First-principles data

r2SCAN predicts that fluorite CdF<sub>2</sub> (Fm-3m, no. 225) has an electronic permittivity of 2.65. When it is measured, the electronic permittivity is 2.4 (fluorite, 80 K).

revPBE+D3 gives scheelite-type KIO<sub>4</sub> an electronic permittivity of 2.68.